Calculated properties

When Ge–Si bond cleavage in Ge(SiH3)(OH)2-SiH3 (a cluster model of SiGe) by aqueous F⁻ in the presence of NH4⁺ (with 3 extra water molecules treated explicitly, 1 mol L⁻¹ preassembled etchant, via an associative pathway) is calculated with ωB97M-V/SMD//B3LYP-D4 (remark: this method missed its lab check), the electronic energy ΔE of the product complex referenced to the free reactants is -62.1 kJ mol⁻¹. When the HCl-mediated splitting of the Sn–O bond in the Sn(OH)3-OSi(OH)3 cluster model of tin silicate in aqueous media (with 3 extra waters treated explicitly, 1 mol L⁻¹ preassembled etchant, metal first coordinates the incoming group) is calculated with ωB97M-V/SMD//B3LYP-D4 (remark: this method missed its lab check; includes the metal's uptake of water; the metal may hold too few waters; forms with a further bridge, which can be much lower, were left out), the electronic energy ΔE of the product complex referenced to the free reactants is -138.4 kJ mol⁻¹. We ran ωB97M-V/SMD//B3LYP-D4 on the reaction of H2SO4 with Zr(OH)3–OZr(OH)3 (model compound for ZrO2) that cleaves the Zr–O linkage in aqueous solution (with 3 extra waters treated explicitly, 1 mol L⁻¹ preassembled etchant, metal first coordinates the incoming group) (remark: this method missed its lab check; includes the metal's uptake of water; the metal may hold too few waters; forms with a further bridge, which can be much lower, were left out) and found that its electronic energy ΔE of the product complex referenced to the free reactants is -200.7 kJ mol⁻¹. When the aqueous cleavage of the Si-H bond of Si-H on the dimer of a nine-atom cage cut from Si(100) and capped with H (a cluster model of silicon) by OH⁻ (plus 3 explicit H2O, etchant conc. 1 M, proceeding associatively) is calculated with ωB97M-V/SMD//B3LYP-D4 (remark: this method missed its lab check), the electronic energy ΔE of the product complex referenced to the free reactants is -89.3 kJ mol⁻¹. We ran ωB97M-V/SMD//B3LYP-D4 on the aqueous cleavage of the Si-C bond of SiF3-CH3 (a cluster model of a low-k organosilicate) by acid hydrolysis with H3O⁺ (1 further explicit water, etchant at 1 mol/L, associative path) (remark: this method missed its lab check; a structure keeps a stray imaginary mode; with so few waters the separated reactants lie too high, so the etchant seems too reactive) and found that its electronic energy ΔE of the product complex referenced to the free reactants is -55.7 kJ mol⁻¹. When the aqueous cleavage of the Si-O bond of Si(OH)3-OH by H3PO4 (3 further explicit waters, etchant at 1 mol/L, associative path) is calculated with ωB97M-V/SMD//B3LYP-D4 (remark: this method missed its lab check), the electronic energy ΔE of the product complex referenced to the free reactants is -51.5 kJ mol⁻¹. When the reaction of HF2⁻ with Ge(OSiH3)3-SiH3 in water, breaking the Ge–Si bond (cluster model of native-oxide-covered SiGe) (plus 3 explicit H2O, etchant conc. 1 M, proceeding associatively) is calculated with ωB97M-V/SMD//B3LYP-D4 (remark: this method missed its lab check), the electronic energy ΔE of the product complex referenced to the free reactants is -96.6 kJ mol⁻¹. We ran ωB97M-V/SMD//B3LYP-D4 on the aqueous cleavage of the Si-N bond of Si(OH)3-NHSiH3 (a cluster model of silicon nitride) by H2O2 (keeping its O-O bond) (plus 3 explicit H2O, etchant conc. 1 M, proceeding associatively) (remark: this method missed its lab check) and found that its electronic energy ΔE of the product complex referenced to the free reactants is -53.2 kJ mol⁻¹.